Simulation summary

Co4Pt (I4/m, no. 87) by r2SCAN → μ_0M 1.58 T, spin polarization of the density of states at the Fermi level -73 %
ordered Zr0.5Ti0.5Fe2 (P-3m1, no. 164) by r2SCAN → μ_0M 0.97 T, spin polarization of the density of states at the Fermi level -2 %